r2SCAN, against HSE06's band edges predicts that a Cr dopant on a Zr site in monoclinic ZrO2 has a donor ionization energy of 3.88 eV, an acceptor ionisation energy (EA − EV) of 1.91 eV, a deepest defect level measured from the nearest band edge of 1.91 eV, a photon energy ħω_max at the maximum of the defect emission band of 2.21 eV and a classical carrier capture barrier ΔEb of 1.13 eV.

r2SCAN, against HSE06's band edges predicts that Mn on Ge's site in GeSiO4 [P3121] has a donor ionization energy of 4.34 eV, an acceptor ionisation energy (EA − EV) of 3.82 eV and a deepest defect level measured from the nearest band edge of 2.68 eV.

r2SCAN, against HSE06's band edges gives an interstitial Cl atom in ordered In0.75Al0.25P [P-43m] a donor ionization energy of 0.83 eV and a deepest defect level measured from the nearest band edge of 0.83 eV.

r2SCAN, against HSE06's band edges gives interstitial C in Cu2BeSnSe4 [I-4] a donor ionization energy of 1.03 eV, an acceptor ionisation energy (EA − EV) of 1.14 eV and a deepest defect level measured from the nearest band edge of 0.17 eV.